Calculated properties

Within rev-vdW-DF2, the reaction Ir(MeCp)(cod)* → Ir(MeCp)* + cod* on Ir(211) precovered with 7.7 O per nm² (1.82 nm² cell, cod: 1,5-cyclooctadiene) (remark: this method missed its lab check on clean surfaces' barriers; DFT didn't follow the whole path) is found to have an E_TS relative to the gas-phase reactant of -1.16 eV.